R-3c AlF3(01-12) on R-3c Al2O3(01-12) by r²SCAN+rVV10 -> ideal work of separation (W$_{sep}$) 1.53 J m-2, shortest nearest-neighbor distance across the interface 1.72 Å, interfacial dipole shift 3.14 eV
fcc Al (100) on tetragonal HfO$_{2}$ (001) by r²SCAN+rVV10 (remark: this method failed a lab check: work of separation) -> ideal work of separation (W$_{sep}$) 1.08 J m-2
bilayer SnBi$_{2}$S$_{4}$ by r²SCAN+rVV10 (remark: this method failed a lab check: work of separation) -> work of adhesion (W$_{ad}$) 0.281 J m-2
Cu on InAlP2(110) by r2SCAN -> interfacial energy per unit area (γ$_{int}$) 1.03 J m-2
monoclinic AlWO$_{4}$ (20$\bar{1}$)/tetragonal GeO$_{2}$ (110) interface by r²SCAN+rVV10 with HSE06 band edges -> VBO (film relative to the substrate) 0.918 eV, CBO (film relative to the substrate) -0.502 eV
AlGaN (93.75% Al)/AlGaN (43.75% Al) heterojunction (substrate: GaN(0001)) by HSE06 with spin–orbit coupling (remark: this method failed a lab check: barrier for holes) -> VBO (first layer relative to the second layer) -0.196 eV
cubic TiC (100) on tetragonal BaHfN$_{2}$ (001) by r²SCAN+rVV10 -> shortest nearest-neighbor distance across the interface 2.16 Å, interfacial dipole shift 4.01 eV
cubic CuBr (110) on cubic Si (100), coincidence cell 4 by r²SCAN+rVV10 -> ideal work of separation (W$_{sep}$) 1.04 J m-2, shortest nearest-neighbor distance across the interface 2.20 Å, interfacial dipole shift -0.0513 eV